Computed values

We ran r2SCAN on NbMoRu6 (P4/mmm) and found that its density of states within about 0.4 eV of the Fermi level is 0.997 states/eV per atom.